DFT results

| Compound | Method | Remark | Substitution energy (Ta taken from solid Ta, Rh returned to solid Rh) [eV] |
|---|---|---|---|
| Ta substituting for one Rh atom at a depth of 5.2 Å in Rh(110) | BEEF-vdW on rescaled rev-vdW-DF2 geometries | the same calculation in rev-vdW-DF2 missed its lab check on pure metals | -2.13 |